First-principles data

[r2SCAN+U] Li4Mn3O8 (C2/m, monoclinic): E_form = -2.08 eV/atom
[DFT-r2SCAN] ErCoC (P42/mmc, tetragonal): T_vis (daylight, 10 nm thick film) = 29 %, LSPR quality factor −ε′/ε″ (λ = 633 nm) = 0.00, reflectance (633 nm) = 48 %, difference in %R between polarizations (λ = 633 nm) = 12 points, average interband ε_2 from 800 to 2500 nm = 29.6, spectrally averaged (700–1350 nm) volume-normalised absorption of a small nanosphere in water = 5.3 μm² per μm³
[Boltzmann equation in r2SCAN+rVV10, with Li's mass set to 108] LiMn3I8 (R-3m), temperature: 300, mass of: Li, mass: 108.0: mean phonon Γ/ω at 300 K (r2SCAN BTE, atomic mass of one species altered) = 4.64 %, relative coherence contribution to the lattice thermal conductivity at 300 K (BTE, r2SCAN, one element's mass changed) = 16.20 %, 4-phonon to total scattering rate ratio τ_4ph⁻¹/τ_tot⁻¹ for heat-carrying modes with one element's mass rescaled (phonon BTE, r2SCAN, 300 K) = 13.0 %, mean free path above which phonons carry half of the heat at 300 K (Boltzmann transport equation, r²SCAN, altered mass for one element) = 9.6 nm
[derived from AMSET without the carriers' screening of phonons (r2SCAN's bands fitted to HSE06's, with spin-orbit coupling), and from the phonons' Boltzmann equation (r2SCAN+rVV10)] CuHg2AlTe4 (I-4, tetragonal), temperature: 300: ZT_max (p-type, T = 900 K, κ_ph scaled from 300 K) = 1.894